Calculated properties

AgFe3O6 [C2/m], element: Fe by PBEsol+U+V (U and V by linear response) => maximum atomic moment m$_{max}$ within PBEsol+U+V 3.89 Bohr magnetons